Formula & Space group & System & Method & Remark & Result \\
\hline
interstitial O in amorphous InGaZnO4 (cooled at 3 K/ps) & - & at a site where it rests at charge 0 as a peroxide ion, with O bonded to Ga at 2.02 Å, In at 2.22 Å, and O bonded to In at 2.16 Å, In at 2.24 Å & HSE06 & a learned potential made the glass; not checked against measurements, and a related check on crystals missed; a single hole may be bound too weakly; one site in one model & transition level below conduction band (0/-1) 0.77 eV; transition level below conduction band (-1/-2) 1.28 eV; transition level above valence band (0/-1) 1.96 eV; transition level above valence band (-1/-2) 1.45 eV \\
B3 aluminum monophosphide & - & H$_\text{P}$, charge q = 0, off-site relaxation of H, quasi-interstitial beside the vacant site & r2SCAN & - & on-site force constant of H (softest direction) 1.7 eV/Å²; on-site force constant of H (intermediate direction) 1.9 eV/Å²; on-site force constant of H (stiffest direction) 6.1 eV/Å² \\
ruthenium monoaluminide (RuAl) & Pm$\bar{3}$m & Cr$_\text{Ru}$ & r2SCAN & - & relaxation volume (216-site supercell) 2.3 Å³; distance from the defect atom to the nearest Al atom 2.66 Å; Bader charge of the Cr defect atom 0.26 e; local magnetic moment of the Cr defect atom along the cell's 3.16 μB \\
N dopant at the O site of amorphous In-Ga-O with cation ratio In:Ga = 1:1 & - & at an O site originally bonded to Ga at 1.82 Å, In at 2.03 Å, Ga at 2.11 Å & HISS & a learned potential made the glass; not checked against measurements, and a related check on crystals missed; one site in one model; includes a lasting rearrangement of the glass & reaction energy of filling the O vacancy (negative if favourable) (from ½N2, charge 0 when empty and -1 when filled, Fermi level at the conduction band minimum) 0.22 eV; reaction energy of filling the O vacancy (negative if favourable) (from ½N2, charge +2 when empty and -1 when filled, Fermi level at the conduction band minimum) -2.25 eV \\
gaseous TaCl4(NSi2H6) & - & name: tetrachloro(disilylamido)tantalum & r2SCAN-D4//ωB97X-D3(BJ) & not checked against measurements & vertical ionization energy 9.92 eV; adiabatic ionization energy 9.05 eV; vertical electron affinity 1.80 eV; adiabatic electron affinity 2.12 eV; anion vertical detachment energy 2.42 eV \\
monoclinic hafnium(IV) oxide & - & C$_\text{O}$, oxygen site having 4 hafnium neighbours, mean distance 2.20 Å, excess of spin-up over spin-down worth 0 μB at charge 0 and 1 μB at charge -1 & DD-r2SCAN + one-dimensional multiphonon theory with HSE06 coupling & one charge is never the lowest (negative U); a lower electronic state was found; one vibration describes it poorly; from an extrapolated curve; near or past the s-wave limit, so it only shows fast capture; such values missed their lab check badly, and real capture can be far faster & direct multiphonon capture cross-section at 300 K (electron capture at charge 0) 3e-14 cm² \\
Hf$_{0.5}$Zr$_{0.5}$O$_2$ (polar orthorhombic Pca2₁) doped with Ca on 3.12% of the cation sublattice and charge-balanced by vacancies on 1.56% of O sites & - & (111) epitaxial film, biaxial strain of +1%, alloy modelled by one Zr$_{16}$Hf$_{15}$CaO$_{63}$ SQS, spatially uniform switching via a tetragonal structure & LDA & not checked against measurements & switching barrier 35.0 meV per formula unit; energy of the reversed state relative to the start, with the dopants left in place 12.5 meV per formula unit; spontaneous polarization (half the charge switched along c) 49.3 μC/cm² \\
decomposition of surface-bound CH$_2$CHCH$_2$ to surface-bound CH$_2$CHCH and hydrogen adatom on Rh(111) & - & - & r2SCAN+rVV10//rev-vdW-DF2 & the same calculation in rev-vdW-DF2 missed its lab check; the slab's lower magnetic state isn't used & activation barrier from the adsorbed reactant 0.50 eV \\
three-coordinated Si dangling-bond site (all three neighbours Si) near the interface of Al$_2$O$_3$/SiO$_2$ on a Si(001) substrate & - & interface 4 (lower Si(001) face in contact with SiO$_2$), 0.7 Å into the Si & r2SCAN & one site in one model; the same calculation in HSE06 failed its lab check & transition level above valence band of Si (0/-1) 0.62 eV \\
silanol-terminated SiO$_2$ (α-cristobalite, (101) face) with 4.9 single ≡Si–OH sites per nm² & - & O atom (in ClH2HfO2; bonded to H and Hf; one of 2 alike) of the adsorbed product of the step O-HfCl2(OH)* + H2O → O-HfCl(OH)2* + HCl (earlier: HfCl4 binds at O-H and loses Cl as HCl, then H2O replaces the grafted group's Cl with OH, releasing HCl), 0.61 nm⁻² coverage & r2SCAN ΔSCF on r2SCAN+rVV10 geometries & not checked against measurements; the product may have lower forms & core-level O 1s binding-energy shift (relative to O bonded to 2 H in gaseous H2O) -1.97 eV; initial-state part of the O 1s shift (relative to O bonded to 2 H in gaseous H2O) 0.48 eV; final-state (screening) part of the O 1s shift (relative to O bonded to 2 H in gaseous H2O) -2.45 eV \\
gallium mononitride (GaN) & - & (P$_\text{N}$ + V$_\text{N}$) complex, charge 0, spin 1/2, about Cs symmetry, nucleus: Ga with 4 N at 1.94 to 1.96 Å, 5.57 Å from the atom with the most spin, mean of 2 alike & HSE06 & the isotropic part lacks core polarization & isotropic ⁶⁹Ga hyperfine coupling a 35.7 MHz; axial ⁶⁹Ga hyperfine coupling b (A∥ = a + 2b) 1.76 MHz \\
Ru in place of one Al atom 1.1 Å below the Al-terminated Al3Ta(110) surface & - & - & rev-vdW-DF2 & this method missed its lab check on pure metals & substitution energy (Ru taken from solid Ru, Al returned to solid Al) 0.57 eV; segregation energy (from the like site 4.0 Å deep, negative if this site is favored) -0.64 eV \\